Computed values

| crystal | space group | case | theory | remark | substitution energy E_sub [eV] |
|---|---|---|---|---|---|
| Li2CuAsS4 | I-42m | O substituting for S, 1 in 20 | vdW-DF2 | doubtful: it includes the strain energy of another functional's geometry | -1.8 |
| tetragonal MgC2 | P42/mnm | substitutional Bi on the Mg site, 1 of 16 replaced | r²SCAN-L | doubtful: it includes the strain energy of another functional's geometry | 5.0 |
| hexagonal Ta2V3Rh | P63/mmc | substitutional Ti on the Ta site, 1 of 12 replaced | r²SCAN+SOC | - | 0.0 |
| trigonal InAl5P4Sb2 | P3m1 | substitutional Ga on the Al site (site 1 of 5), 1 of 15 replaced | PET-OMat-S (machine-learned potential) | - | 0.4 |
| monoclinic Ge7Si | Pm | substitutional P on the Ge site (site 7 of 7), 1 of 28 replaced | PBEsol+D3(BJ) | doubtful: it includes the strain energy of another functional's geometry | 0.4 |
| tetragonal Ta3B2 | P4/mbm | substitutional Au on the Ta site (12-fold site), 1 of 18 replaced | r²SCAN+SOC | - | 1.7 |
| monoclinic BaH2O7Cl2 | C2/c | substitutional Te on the Cl site, 1 of 4 replaced | DFT-HSE06 | - | -1.7 |
| tetragonal NbIr | P4/mmm | substitutional Ag on the Ir site, 1 of 16 replaced | DFT (LDA) | doubtful: it includes the strain energy of another functional's geometry | 1.5 |
| Ba3Ga2Al3 | P63/mmc | In substituting for Ga, 1 in 8 | r²SCAN+SOC | - | 0.0 |
| Zr2Si | I4/mcm | Cr substituting for Si, 1 in 8 | r²SCAN+rVV10 | - | 4.0 |
| Sr5BiAs2 | Fmmm | Zn substituting for As, 1 in 8 | DFT-HSE06 | - | 3.4 |
| trigonal Cu2Al3 | P-3m1 | substitutional Hf on the Cu site, 1 of 12 replaced | DFT-HSE06 | doubtful | 1.6 |
| orthorhombic Ag2SnTe3 | Fdd2 | substitutional Cl on the Te site (site 1 of 3), 1 of 12 replaced | DFT-PBEsol | - | -0.5 |
| cubic WFe4Zn | F-43m | substitutional Mn on the Fe site, 1 of 16 replaced | PET-OMat-S (machine-learned potential) | - | 0.0 |
| hexagonal Ga2S3 | P61 | substitutional Na on the Ga site (site 2 of 2), 1 of 12 replaced | WC | doubtful: it includes the strain energy of another functional's geometry | 0.4 |
| tetragonal Mg3La4Y | P4/mmm | substitutional Sr on the Y site, 1 of 4 replaced | DFT-r2SCAN | - | 0.4 |
| B3 BeTe | - | substitutional Ge on the Te site, 1 of 27 replaced | DFT-PBEsol | doubtful | 3.2 |
| monoclinic Ge2N2O | Cm | substitutional Na on the Ge site, 1 of 12 replaced | DFT-PBEsol | doubtful: it relaxed to a cell whose proportions differ from the given one's by over 8% | 6.5 |
| hexagonal Ti2PBi | P63/mmc | substitutional C on the P site, 1 of 8 replaced | DFT-r2SCAN | - | 1.4 |
| Nb | - | substitutional Zn impurity, 1 of 32 replaced | rev-vdW-DF2 | doubtful: it includes the strain energy of another functional's geometry | 0.0 |
| n = 2 Ruddlesden–Popper Sr3Ti2O7 | - | substitutional K on the Sr site (12-fold site), 1 of 6 replaced | DFT-r2SCAN | - | 4.9 |
| LiBC4N4 | P-43m | Si substituting for B, 1 in 4 | DFT-PBEsol | - | 3.2 |
| monoclinic YScMn2CSi2 | Cm | substitutional Cu on the Mn site (site 1 of 2), 1 of 8 replaced | DFT-r2SCAN | - | 0.7 |
| orthorhombic Ba2Cu4SnGe3 | C222 | substitutional Bi on the Ge site (4-fold site), 1 of 9 replaced | r²SCAN+SOC | doubtful: it includes the strain energy of another functional's geometry | 0.0 |